Calculated properties

With r2SCAN with HSE06 band edges, we obtain for crystalline Ta3NbN4 on amorphous ZrO2 with 7 O/nm² between them (remark: a learned potential made the glass; doubtful) a hole barrier of 2.961 eV.
Calculations on an a-Ba0.9Ti0.1O1.1/gallium nitride stack with r2SCAN with hybrid band edges (remark: a learned potential made the glass) yield a hole barrier of -0.055 eV.
With r2SCAN with HSE06 band edges, we obtain for the crystalline Hf3NbC4/a-Al2O3 interface, with 2 interfacial O atoms per nm² (remark: a learned potential made the glass; doubtful) a hole barrier of 2.901 eV.
With r2SCAN with HSE06 band edges, we obtain for the largely disordered Sc3Ir/a-Al2O3 interface, with 4.5 interfacial O atoms per nm² (remark: a learned potential made the glass; doubtful) a hole barrier of 5.174 eV.
Calculations on the largely disordered IrTi/a-HfO2 interface, with 7 interfacial O atoms per nm² with r2SCAN with HSE06 band edges (remark: a learned potential made the glass; doubtful) yield a hole barrier of 3.398 eV.
Calculations on the crystalline TiWC2/a-HfSiO4 interface, with 2 interfacial O atoms per nm² with r2SCAN with HSE06 band edges (remark: a learned potential made the glass; doubtful) yield a hole barrier of 3.353 eV.
With r2SCAN with HSE06 band edges, we obtain for the largely disordered Ni3Hf/a-HfO2 interface, with 7 interfacial O atoms per nm² (remark: a learned potential made the glass; doubtful) a hole barrier of 3.725 eV.
With r2SCAN with hybrid band edges, we obtain for amorphous Ba0.6Hf0.4O1.4 on GaN (remark: a learned potential made the glass) a hole barrier of 0.40 eV.